Simulation summary

Compound; Space group; Case; Method; Remark; Result
SrMgSi; Pnma; -; N12; -; computed band gap 0.00 eV
ZrAuGe2; P4/mmm; -; PET-OMAD-S (machine-learned potential); -; volume 17.4 Å³/atom
Nb2PtAl3; P63/mmc; -; r2SCAN; -; "resistivity from phonons at 300 K (in the basal plane) 31.22 μΩ cm; resistivity from phonons at 300 K (along c) 9.083 μΩ cm; electron-phonon coupling constant λ 0.130; electrons' mean free path at 300 K 16.94 nm"
RaPbWO6; P312; -; PBEsol; doubtful; hole mass (harmonic mean over directions) 1.981 m_e
WRh2; Cmcm; -; LDA; -; density of states within about 0.2 eV of the Fermi level 0.662 states/eV per atom
NbSe; P-6m2; -; rev-vdW-DF2; -; volume 18.1 Å³/atom
SiS2; P3221; P = 1.5 GPa; HISS; -; computed smallest direct gap 4.118 eV
AlB2-type YB2; -; -; PBEsol; -; resistivity times mean free path, ρλ (along c) 14.24 10⁻¹⁶ Ω m²
Sc3In2AgSe8; R3m; -; PBEsol; -; "shear modulus (Hill average) 17.32 GPa; Young's modulus (Hill average) 47.48 GPa; elastic constant C11 87.56 GPa; elastic constant C12 45.91 GPa; elastic constant C13 45.82 GPa; elastic constant C33 102.7 GPa"
Sn2PbZnSeTe3; Amm2; -; HSE06; doubtful: the gap is so narrow that the bands may be inverted; hole mass (harmonic mean over directions) 0.089 m_e
BaYAgSTeSe; Cmc21; -; RS-DDH; -; computed band gap 1.79 eV
Sn2SiS2Se4; P3m1; lattice parameters set to Sn2GeS2Se4 values; HISS; -; computed band gap 1.17 eV
MgHgBe2Te4; P3m1; -; PBEsol; -; lowest optical phonon at the zone centre (negative if imaginary) 18.77 cm⁻¹
MnCo; Pmma; -; r2SCAN; doubtful; highest zone-centre vibration of the computed cell 277.3 cm⁻¹
SrHfCuAs2; I-4m2; -; r2SCAN+rVV10; -; density of states within about 0.2 eV of the Fermi level 0.609 states/eV per atom
Nb; R-3m; -; PBEsol; -; "resistivity times mean free path, ρλ (in the basal plane) 3.866 10⁻¹⁶ Ω m²; resistivity times mean free path, ρλ (along c) 3.701 10⁻¹⁶ Ω m²"
Li2SiSeS2; Cc; -; HSE06; -; "mean distance from Se to its 4 nearest neighbours 2.525 Å; mean distance from S to its 4 nearest neighbours 2.325 Å"
AuCu4; I4/mmm; -; PET-MAD-S 1.6 (machine-learned potential); -; volume 12.7 Å³/atom
CsRbH4N2; Pm; biaxially strained by +3% in the (001) plane; HSE06; -; computed smallest direct gap 3.232 eV
Hf3SSe4Te; P3m1; -; r2SCAN+D3(BJ); without LO-TO splitting; highest zone-center phonon frequency 299 cm-1
CaMgSbCl; R-3m; -; vdW-DF3-opt1; -; mean electron effective mass 0.35 m_e
Nb2CuCS2; P3m1; biaxially strained by -1.5% in the (11-20) plane; PBEsol; -; lowest optical phonon at the zone centre (negative if imaginary) 101.3 cm⁻¹
CsNaMoCl6; P312; biaxially strained by +1.2% in the (0001) plane; TASK; -; net magnetic moment 0.22 μB/atom
ordered ZnTe0.75Se0.25; Cm; -; r2SCAN; doubtful: this method may have relaxed the cell to another structure than the given one; bulk modulus 16 GPa